formula & symmetry & method & remark & net spin moment [μB per atom] \\
\hline
NaIrIn2 intermetallic & #63 & r2SCAN & - & 0.00 \\
Be5B12 & R3m & r2SCANh & - & 0.00 \\
thallium tantalum selenide TlTaSe3 & #186 & PBE & - & 0.00 \\
Ba2ScIrO6 & Fm-3m & PBE & - & 0.20 \\
Mg3Ir intermetallic & #194 & r2SCAN & - & 0.00 \\
Be5CN2 & #186 & r2SCAN & - & 0.00 \\
Li3Fe5S8 & P-42m & r2SCAN+rVV10 & the magnetic order is undecided & 0.00 \\
Na2ZnTe2 & Ibam & PBE & - & 0.00 \\
MgMn3C & P4mm & r2SCAN & - & 0.00 \\
barium copper manganese sulfide BaCuMnS3 & #63 & r2SCAN & - & 0.67 \\
orthorhombic CuS & - & r2SCAN & - & 0.00 \\
lithium barium indium sulfide LiBa2InS4 & #40 & r2SCAN+rVV10 & - & 0.00 \\
PrPt intermetallic & #62 & PBE & 4f moments left out & 0.00 \\
cesium manganese iron antimonide Cs3Mn4Fe2Sb6 & #12 & r2SCAN & - & 0.00 \\
HfTaW4 intermetallic & #216 & r2SCAN & - & 0.00 \\
cesium lead bromide CsPbBr3 & #63 & r2SCAN+rVV10 & - & 0.00 \\
CsLi2Mg2Sn2 & R-3m & r2SCAN & - & 0.11 \\
potassium ruthenium phosphide K3Ru4P4 & #139 & r2SCAN & - & 0.00 \\
antifluorite Li2Po & - & PBE & - & 0.00 \\
manganese cobalt boride MnCoB & #62 & r2SCAN & - & 1.51 \\
rubidium thallium gallium fluoride Rb2TlGaF6 & #225 & r2SCAN & - & 0.00 \\
Cr7B10 & Cmmm & r2SCAN & - & 0.01 \\
TiPdIn intermetallic & #194 & PBE & - & 0.00 \\
uranium arsenide UAs2 & #225 & PBE & - & 0.00 \\